DFT results

| crystal | space group | system | method | result | experiment |
|---|---|---|---|---|---|
| Ta3W3Mo | R3m | - | r2SCAN | cell parameter a 4.532 angstrom; length of lattice vector c 19.59 angstrom; crystal density 17.02 g cm⁻³; average nearest-neighbour interatomic distance 2.771 angstrom; shortest interatomic contact 2.767 angstrom | - |
| 2H-TaSe₂ | #194 | scandium dopant on a tantalum site, 1 out of 8 | r2SCAN+D3(BJ) | cell parameter a 3.480 angstrom; length of lattice vector c 13.00 angstrom; mean distance between the dopant and its 6 nearest neighbours 2.661 angstrom; change in cell volume per atom 2.075 % | - |
| ZnGaInO₄ | #160 | tin dopant on a zinc site, 1 out of 4 | HSE06 | cell parameter a 3.330 angstrom; length of lattice vector c 26.48 angstrom; mean distance between the dopant and its 4 nearest neighbours 2.219 angstrom; change in cell volume per atom 3.897 % | - |
| In8PAs6Sb | Cm | Ti substituting for In (site 8 of 8), 1 in 16 | r2SCAN | cell parameter a 29.31 angstrom; lattice parameter b 4.323 angstrom; length of lattice vector c 7.507 angstrom; mean distance between the dopant and its 4 nearest neighbours 2.536 angstrom; change in cell volume per atom -0.698 % | - |
| SnAu₆Pd | #187 | - | r2SCAN | cell parameter a 5.836 angstrom; length of lattice vector c 4.817 angstrom | - |
| Ga₈NiLa₂ | #65 | scandium dopant on a lanthanum site, 1 out of 6 | PBEsol | cell parameter a 6.059 angstrom; lattice parameter b 6.057 angstrom; length of lattice vector c 11.26 angstrom; mean distance between the dopant and its 13 nearest neighbours 2.973 angstrom; change in cell volume per atom -2.604 % | - |
| Al₄NiPtCo₂ | #166 | - | r2SCAN | cell parameter a 4.124 angstrom; length of lattice vector c 20.25 angstrom | - |
| B2 AlNi | #221 | tungsten dopant on an aluminum site, 1 out of 16 | r2SCAN | cell parameter a 2.875 angstrom; mean distance between the dopant and its 8 nearest neighbours 2.484 angstrom; change in cell volume per atom 1.313 % | - |
| Cd₅S₃Te₂ | #8 | phosphorus dopant on a sulfur site (site 3 of 3), 1 out of 9 | r2SCAN | cell parameter a 14.45 angstrom; lattice parameter b 4.290 angstrom; length of lattice vector c 10.71 angstrom; mean distance between the dopant and its 4 nearest neighbours 2.495 angstrom; change in cell volume per atom 0.054 % | - |
| 2H-SnS₂ | #164 | - | r2SCAN+rVV10 | cell parameter a 3.661 angstrom; length of lattice vector c 5.965 angstrom | a = 3.645 Å (CdI2 type (C6)) |
| stannite-type SnHgCu₂Te₄ | - | sodium dopant on a mercury site, 1 out of 4 | r2SCAN | cell parameter a 6.258 angstrom; length of lattice vector c 12.43 angstrom; mean distance between the dopant and its 4 nearest neighbours 2.927 angstrom; change in cell volume per atom 0.421 % | - |
| SnZnCu₂O₄ | #25 | aluminum dopant on a zinc site, 1 out of 4 | r2SCAN+D3(BJ) | cell parameter a 5.398 angstrom; lattice parameter b 10.88 angstrom; length of lattice vector c 4.082 angstrom; mean distance between the dopant and its 4 nearest neighbours 1.807 angstrom; change in cell volume per atom -0.602 % | - |
| Pd5CuGa6 | Cmmm | - | r2SCAN | cell parameter a 4.333 angstrom; lattice parameter b 13.07 angstrom; length of lattice vector c 6.098 angstrom; crystal density 9.755 g cm⁻³; average nearest-neighbour interatomic distance 2.641 angstrom; shortest interatomic contact 2.630 angstrom | - |
| CdTlCl₃ | #74 | - | r2SCAN | cell parameter a 7.262 angstrom; lattice parameter b 10.16 angstrom; length of lattice vector c 7.408 angstrom | - |
| W3MoS7Te | P3m1 | - | rVV10 | cell parameter a 3.258 angstrom; length of lattice vector c 25.39 angstrom | - |
| SbTeCl | P3m1 | - | r2SCAN+D3(BJ) | cell parameter a 4.151 angstrom; length of lattice vector c 6.273 angstrom | - |